Simulation summary

At the r2SCAN level, the recoil ejection of Hf from the surface of unterminated amorphous HfO₂ (1.19 nm² slab at 0 K, Hf launched along the outward normal from 1.85 Å below the top atom, 5 bonds to substrate O) (remark: a learned potential made the glass; on a coarse k-mesh that may miss the band edges) shows a theoretical electronic band gap of the surface slab before the recoil impulse of 4.30 eV.